Simulation summary

ZrRhGa [No. 194] was studied in PBEsol, where its density of states within about 0.2 eV of the Fermi energy equals 0.555 states/eV per atom, its polycrystalline shear modulus in the Voigt-Reuss-Hill approximation equals 60.26 GPa, its Young's modulus (Voigt–Reuss–Hill average) equals 161.1 GPa, its ΔE relative to P-62m equals 54.09 meV per atom, its Hill-averaged Poisson ratio equals 0.337 and its longitudinal wave velocity of the polycrystalline aggregate equals 5.181 km s⁻¹. Ti4CoCu3 [No. 107] (biaxial ε∥ = +0.8%, (001) plane) was studied in PBEsol, where its density of states within about 0.2 eV of the Fermi energy equals 0.876 states/eV per atom, its energy relative to the unstrained structure equals 0.891 meV per atom and its mean biaxial stress (tension positive) equals 1.252 GPa. Within rMS-RPBEl, InZrN2 [No. 123] is found to have a density of states within about 0.2 eV of the Fermi energy of 0.280 states/eV per atom and a mean Fermi speed of 8.037 10⁵ m/s. Within HSE06, Mn4FeIr3 [No. 139] is found to have a density of states within about 0.2 eV of the Fermi energy of 0.600 states/eV per atom, a spin polarization ratio near the Fermi energy of 47.86 % and a largest atomic spin magnetic moment of 3.712 Bohr magnetons. Ni4CoAl5 [No. 123] was studied in HSE06 (remark: doubtful), where its density of states within about 0.2 eV of the Fermi energy equals 0.238 states/eV per atom. RuCuAl3 [No. 107] was studied in PBEsol, where its density of states within about 0.2 eV of the Fermi energy equals 0.262 states/eV per atom. Within PBEsol, FeZn2InN [No. 123] (remark: not the ground state) is found to have a density of states within about 0.2 eV of the Fermi energy of 0.520 states/eV per atom, a spin polarization ratio near the Fermi energy of 15.22 % and a largest atomic spin magnetic moment of 0.578 Bohr magnetons. Pd3Si4 [No. 12] (biaxial ε∥ = +2%, (001) plane) was studied in r2SCAN, where its density of states within about 0.2 eV of the Fermi energy equals 0.336 states/eV per atom and its mean biaxial stress (tension positive) equals 3.268 GPa. Zr4MoCo [No. 97] (in the Zr4FeCo lattice) was studied in MS2, where its density of states within about 0.2 eV of the Fermi energy equals 1.163 states/eV per atom. Within rev-vdW-DF2, Co2Ga3 [No. 164] is found to have a density of states within about 0.2 eV of the Fermi energy of 0.830 states/eV per atom. Al4N2AsBi [No. 156] (at 10 GPa) was studied in MS2, where its density of states within about 0.2 eV of the Fermi energy equals 0.219 states/eV per atom. Within LDA, Ti2NbSb [No. 123] (in the Hf2NbSb lattice) is found to have a density of states within about 0.2 eV of the Fermi energy of 0.938 states/eV per atom and a mean Fermi speed of 2.737 10⁵ m/s. Within LDA, TiTaNiCu2 [No. 129] (biaxial ε∥ = -2.4%, (110) plane) is found to have a density of states within about 0.2 eV of the Fermi energy of 0.577 states/eV per atom. MnPtCu2 [No. 123] was studied in mTASK, where its density of states within about 0.2 eV of the Fermi energy equals 0.183 states/eV per atom, its mean Fermi speed equals 8.647 10⁵ m/s, its spin polarization ratio near the Fermi energy equals -4.69 % and its largest atomic spin magnetic moment equals 4.334 Bohr magnetons. Within LDA, CdScAu [No. 189] is found to have a density of states within about 0.2 eV of the Fermi energy of 0.760 states/eV per atom. Y4PdNi2Zn [No. 166] was studied in PBEsol, where its density of states within about 0.2 eV of the Fermi energy equals 0.728 states/eV per atom, its polycrystalline shear modulus in the Voigt-Reuss-Hill approximation equals 33.27 GPa, its Young's modulus (Voigt–Reuss–Hill average) equals 88.60 GPa, its stiffness matrix element C11 equals 133.1 GPa, its stiffness matrix element C12 equals 65.62 GPa and its stiffness matrix element C13 equals 64.96 GPa.